amorphous In-Ga-Zn oxide (In:Ga:Zn = 2:1:1), Zn atom (with a share of the trapped electrons; neighbours O at 1.92 and 1.95 Å; nearest metal Ga at 2.45 Å; 1.55 Å from the defect) at an O vacancy (charge 0; the missing O was bonded to 1 In, 1 Ga and 1 Zn; nearest metals Zn at 1.5 Å, Ga at 1.7 Å, In at 2.1 Å, Ga at 2.9 Å and Zn at 3.5 Å)
functional: r²SCAN
remark: a learned potential made the glass
increase in s-electron count within the atomic sphere relative to the same atom without the defect: 0.10

bare alpha-Al2O3 (0001), N atom (bonded to 3 C, and to Al of the surface) of intact adsorbed NMe3, coverage 0.73 × 10¹⁴ cm⁻²
functional: PBEsol ΔSCF on r²SCAN+rVV10 geometries
remark: not checked against measurements
core-level N 1s binding-energy shift (relative to N bonded to 3 C in gaseous NMe3): 1.24 eV

O2 as a molecular interstitial in an amorphous oxide with cation composition In:Zn = 2:1, at a site beside a void where it rests at charge 0 as a triplet O2 molecule, with O bonded to Zn at 2.18 Å, In at 2.62 Å, and O bonded to In at 2.59 Å
functional: r²SCAN
remark: a learned potential made the glass; not checked against measurements, and a related check on crystals missed; one site in one model; includes a lasting rearrangement of the glass
transition level ε(−1/0) measured down from the CBM: 0.51 eV

perovskite BaZrO3, (111) film at +2% biaxial strain, space group R-3c, pseudocubic axes a ≤ b ≤ c
functional: PBEsol on r²SCAN+rVV10 geometries
remark: this method missed its lab check
clamped-ion permittivity ε_∞,a: 4.95
electronic dielectric constant ε_∞ along b: 4.95
ε_∞ (E ∥ c): 4.95

anatase titanium(IV) oxide (I4_1/amd), interstitial Li atom
functional: r²SCAN with HSE06 band edges + a hydrogenic model with r²SCAN's band mass
remark: a lower state may be missing; the host's gap is unsure
transition level ε(0/+1) measured from the VBM: 3.63 eV
transition level ε(0/+1) measured down from the CBM: 0.00 eV

gas-phase reaction SiBr2I2 → SiBrI2 + Br
functional: a collision-limit estimate on ωB97M-V//PBE0-D3(BJ) with Lindemann falloff
remark: not checked against measurements
decadic logarithm of the maximum rate coefficient in s⁻¹ at 300 °C in 100 Pa of N2: -15.4

gaseous GeEt2Cl2, name: dichlorodiethylgermane
functional: ωB97M-V without VV10//ωB97X-D3(BJ)
remark: not checked against measurements
rotationally averaged electronic polarisability in the static limit: 16.0 Å3

the gas-phase ion-pair formation e⁻ + C2F3 → CF2⁻ + CF⁺ + e⁻, parent molecule: trifluorovinyl radical
functional: PBE0-D3(BJ)//ωB97X-D3(BJ)
remark: not checked against measurements
reaction threshold energy from thermochemistry at 0 K: 12.25 eV